DFT results

SG4 run on Cu3Pd, (100)-oriented film, thickness of about 7 Å, with substitution of the outermost Cu by Cd finished: density of states within about 0.2 eV of the Fermi level = 0.401 states/eV per atom
WC run on ZnRhSc2 in Fm-3m, (110) surface plane, d_slab = 9.2 Å finished: density of states within about 0.2 eV of the Fermi level = 0.890 states/eV per atom
r²SCAN+SOC run on Ta2W3Mo2 in R-3m, (10-11) surface, 11.4 Å film finished: density of states within about 0.2 eV of the Fermi level = 0.650 states/eV per atom
HISS run on GaNiSc2 in P4/mmm finished: density of states within about 0.2 eV of the Fermi level = 0.448 states/eV per atom, mean Fermi velocity = 5.370 10⁵ m/s
HSE06 run on AuNiPdTi in I-4m2 finished: density of states within about 0.2 eV of the Fermi level = 0.296 states/eV per atom, mean Fermi velocity = 5.986 10⁵ m/s
r2SCAN run on Nb4Ti in C2/m, (100) surface plane, d_slab = 13.4 Å finished: density of states within about 0.2 eV of the Fermi level = 1.272 states/eV per atom
LDA run on PdGeBi in C2/m, (100) surface plane, d_slab = 8.8 Å finished: density of states within about 0.2 eV of the Fermi level = 0.385 states/eV per atom
PBEsol run on Co6Al5Ge in Cmmm, (010) surface, 18.0 Å film finished: density of states within about 0.2 eV of the Fermi level = 0.599 states/eV per atom, largest spin moment on one atom = 0.000 μB, spin polarisation near the Fermi level = 3.17 %
r²SCAN+D3(BJ) run on Zn2IrMg2 in C2/c, (110) surface plane, d_slab = 8.5 Å finished: density of states within about 0.2 eV of the Fermi level = 0.365 states/eV per atom
PBEsol run on Ni2Pt4CoFe in I4/mmm, (100) surface plane, d_slab = 5.7 Å finished: density of states within about 0.2 eV of the Fermi level = 1.591 states/eV per atom, spin polarisation near the Fermi level = -39.70 %, largest spin moment on one atom = 3.219 μB
PBEsol run on AgCu4Al2, (100) film, about 8 Å thick (on the ordered crystal's own axes), with Ni for the outermost Ag finished: density of states within about 0.2 eV of the Fermi level = 0.349 states/eV per atom
HSE06 run on TiCoAl in P63/mmc, (10-10) surface, 3.6 Å film finished: density of states within about 0.2 eV of the Fermi level = 0.642 states/eV per atom
vdW-DF2 run on Al2CuNi in Fm-3m, (110) surface plane, d_slab = 10.3 Å finished: density of states within about 0.2 eV of the Fermi level = 0.355 states/eV per atom
HSE06 run on Al2Y4O, (100)-oriented film, thickness t ≈ 11 Å (ordered-cell indices) finished: density of states within about 0.2 eV of the Fermi level = 0.593 states/eV per atom
r2SCAN run on SrFeB in P4/nmm, (100) surface, 3.7 Å film finished: density of states within about 0.2 eV of the Fermi level = 0.650 states/eV per atom, spin polarisation near the Fermi level = 9.83 %
LDA run on Zn2AuMg in I-4m2, (100) surface plane, d_slab = 12.2 Å finished: density of states within about 0.2 eV of the Fermi level = 0.272 states/eV per atom
HSEsol run on PtSnTaS6 in Cm finished: density of states within about 0.2 eV of the Fermi level = 0.302 states/eV per atom
r2SCAN run on PtTa, (110)-oriented film, thickness ≈ 9 Å, indexed as {11-22} in the underlying hexagonal cell finished: density of states within about 0.2 eV of the Fermi level = 0.716 states/eV per atom
r²SCAN+SOC run on La3Te2S in P-3m1, (10-10) surface, 11.2 Å film finished: density of states within about 0.2 eV of the Fermi level = 0.801 states/eV per atom
HLE17 run on Y2GeAs, (010)-oriented film, thickness ≈ 11 Å, indices referred to the ordered cell, Sc substituted for the outermost Y (remark: doubtful: the run may have ended in a false, metastable or unconverged electronic or spin state) finished: density of states within about 0.2 eV of the Fermi level = 0.522 states/eV per atom
r2SCAN run on Au2SiTe4, (101)-oriented film, thickness ≈ 10 Å, indices referred to the ordered cell, Se substituted for the outermost Te finished: density of states within about 0.2 eV of the Fermi level = 0.542 states/eV per atom
PBEsol run on In2NiDy in Cmcm, (001) surface plane, d_slab = 7.4 Å finished: density of states within about 0.2 eV of the Fermi level = 2.230 states/eV per atom, spin polarisation near the Fermi level = -72.94 %, largest spin moment on one atom = 4.571 μB
HSE06 run on Bi2AuSb in R-3m, (10-10) surface plane, d_slab = 11.2 Å finished: density of states within about 0.2 eV of the Fermi level = 0.408 states/eV per atom
HSE06 run on ZnAgHf in P4/nmm finished: density of states within about 0.2 eV of the Fermi level = 0.383 states/eV per atom
HSEsol+SOC run on TaLaSi3 in P6_3/mmc, (11-20) surface plane, d_slab = 9.3 Å finished: density of states within about 0.2 eV of the Fermi level = 0.491 states/eV per atom
PBEsol run on Ga3PdSr2 in P-6m2, (11-20) surface plane, d_slab = 4.3 Å (remark: doubtful) finished: density of states within about 0.2 eV of the Fermi level = 0.694 states/eV per atom
LDA run on Sn5As4P in I4/mmm, (001) surface plane, d_slab = 14.2 Å (remark: doubtful) finished: density of states within about 0.2 eV of the Fermi level = 0.397 states/eV per atom
r²SCAN+rVV10 run on YMn2PN in Cmcm, (100) surface, 3.6 Å film (remark: doubtful) finished: density of states within about 0.2 eV of the Fermi level = 0.328 states/eV per atom
WC run on Mn5VNb4 in P4/mmm, (110) surface plane, d_slab = 4.2 Å (remark: doubtful) finished: density of states within about 0.2 eV of the Fermi level = 1.224 states/eV per atom, spin polarisation near the Fermi level = -29.52 %, largest spin moment on one atom = 2.220 μB
PBEsol run on CuPt2Co4 in R-3m finished: density of states within about 0.2 eV of the Fermi level = 0.970 states/eV per atom, spin polarisation near the Fermi level = -65.66 %, shear modulus (Hill average) = 112.3 GPa, Young's modulus (Hill average) = 290.2 GPa, elastic constant C11 = 432.6 GPa, elastic constant C12 = 162.4 GPa
HSE12s run on NbGeTe4 in Cmc2_1, isolated sheet, 2L finished: density of states within about 0.2 eV of the Fermi level = 0.314 states/eV per atom
r2SCAN run on PdNb2Si2 in P4/mbm, (100) surface plane, d_slab = 12.8 Å finished: density of states within about 0.2 eV of the Fermi level = 0.660 states/eV per atom